Simulation summary

Within r²SCAN+rVV10, Zn3Mo2O9 (001) [P2_1/m] on top of CaMoO4 (001) [I4_1/a] is found to have a work of separation per unit area of 1.06 J m⁻², a closest atomic contact across the interface of 2.11 Å and an interfacial dipole shift of -0.0910 eV.
Within r²SCAN+rVV10, YPd3 (100) [Pm-3m] on top of ScF3 (100) [Pm-3m] (remark: this method failed a lab check: work of separation) is found to have a work of separation per unit area of 0.825 J m⁻².
Within r²SCAN+rVV10, SnTe (100) [Fm-3m] on top of MgO (100) [Fm-3m] is found to have a work of separation per unit area of 0.412 J m⁻², a closest atomic contact across the interface of 3.10 Å and an interfacial dipole shift of 0.395 eV.
P63mc ZnO(11-20) on R-3 MgTiO3(01-12) was studied in r²SCAN+rVV10, where its work of separation per unit area equals 2.36 J m⁻², its closest atomic contact across the interface equals 1.94 Å and its interfacial dipole shift equals 0.161 eV.
Within r²SCAN+rVV10, NbSi2 (0001) [P6_222] on top of KO (111) [Cmce] (remark: this method failed a lab check: work of separation) is found to have a work of separation per unit area of 1.89 J m⁻².
Within r²SCAN+rVV10, Ta2C (0001) [P-3m1] on top of LuMg (111) [Pm-3m], fit 2 is found to have a work of separation per unit area of 3.15 J m⁻², a closest atomic contact across the interface of 2.97 Å and a V_CPD of 2.10 eV.
TiN (100) [Fm-3m] on top of ScSe (100) [Fm-3m] was studied in r²SCAN+rVV10, where its work of separation per unit area equals 1.01 J m⁻², its closest atomic contact across the interface equals 2.13 Å and its V_CPD equals -0.210 eV.
LaSn3 (111) [Pm-3m] on top of Sn (101) [I4_1/amd] was studied in r²SCAN+rVV10, where its work of separation per unit area equals 1.19 J m⁻², its closest atomic contact across the interface equals 3.01 Å and its V_CPD equals -0.353 eV.
Li (110) [Im-3m] on top of NbGe2 (0001) [P6_222], fit 3 was studied in r²SCAN+rVV10, where its work of separation per unit area equals 1.98 J m⁻², its closest atomic contact across the interface equals 2.53 Å and its V_CPD equals -1.03 eV.
Within r²SCAN+rVV10, P-6m2 WN(0001) on Cmcm HfGe2(021) is found to have a work of separation per unit area of 4.10 J m⁻², a closest atomic contact across the interface of 2.45 Å and a V_CPD of 0.574 eV.
Na (110) [Im-3m] on top of BiInO3 (010) [Pna2_1] was studied in r²SCAN+rVV10 (remark: this method failed a lab check: work of separation), where its work of separation per unit area equals 1.15 J m⁻².
GdTaO4 (010) [P2/c] on top of InS (100) [Pnnm] was studied in r²SCAN+rVV10, where its work of separation per unit area equals 0.399 J m⁻², its closest atomic contact across the interface equals 2.15 Å and its interfacial dipole shift equals -1.07 eV.